First-principles data

Within HSE06, Ga8SiGe3O4 (C2) is found to have a computed VBM–CBM gap of 0.00 eV.
Within PBEsol, a Ga dopant on a B site (GaB) in yttrium nickel gold boride (YNi3AuB) (P-31m) (1/6 substitution) is found to have a substitutional energy of 1.73 eV.
TiCo2Al3 (P4/mmm) was studied in HSE06, where its computed VBM–CBM gap equals 0.00 eV.
Neutral Al on the As site (AlAs) in Ga3AlAs2Sb2 (Cmm2) (32 atoms/cell) was studied in r²SCAN, where its average displacement of first-nearest-neighbor atoms away from the defect site equals 0.030 Å and its maximum host-atom displacement Δr_max equals 0.151 Å.
The (11-20) surface of Hf2NiCu3Al2 (P3m1) (4.1 Å film) was studied in r²SCAN+rVV10, where its electronic DOS in a window of about ±0.2 eV centered on the Fermi energy equals 0.690 states/eV per atom.
Within r²SCAN+rVV10, the (010) surface of La2NiAu2 intermetallic (C2/m) (film 6.0 angstroms in thickness) is found to have a WF of 3.31 eV.
Within PBEsol, a Ge dopant on a Sn site (GeSn) in cadmium tin oxide (Cd2SnO4) (Pbam) (1/4 substitution) is found to have a substitutional energy of 0.17 eV.
The (100) surface of hafnium niobium nitride (HfNb4N5) (I4/m) (film 14.1 angstroms in thickness) was studied in r²SCAN+SOC, where its surface energy γ equals 1.90 J/m2.
The neutral Ag vacancy (VAg) in SrY2Ag2Al7 intermetallic (C2/m) (36-atom supercell, elemental reference states) was studied in HSE06 (remark: doubtful: it includes the strain energy of another functional's geometry), where its formation energy equals 1.04 eV.
The neutral N vacancy (VN) (next to 6 Hf) in Hf3Ti2C2N3 (R-3m) (40-atom supercell, elemental reference states) was studied in GAM (remark: doubtful: it includes the strain energy of another functional's geometry), where its formation energy equals 1.69 eV.
ZnNbF6 (R-3) was studied in r²SCAN, where its electronic DOS in a window of about ±0.2 eV centered on the Fermi energy equals 1.562 states/eV per atom.
NbCoCuIn intermetallic (F-43m) was studied in r²SCAN, where its computed energy gap between occupied and unoccupied states equals 0.153 eV.
Mg4AuZn3 intermetallic (R-3m) was studied in HSE06, where its computed VBM–CBM gap equals 0.00 eV.
Within HSE06, the (001) surface of calcium cobalt fluoride (CaCoF4) (I4_1/a) (film 5.5 angstroms in thickness) is found to have a surface energy γ of 0.46 J/m2.
Within PBEsol, a Rh dopant on a Ge site (RhGe) in A15 Nb3Ge (Pm-3n) (12.5% Rh doping) is found to have an electronic DOS in a window of about ±0.4 eV centered on the Fermi energy of 0.987 states/eV per atom.
Within r²SCAN, a Sn dopant on a Sb site (SnSb) in Ti4C2SbP (P-6m2) (1/4 substitution) is found to have a substitutional energy of -0.22 eV.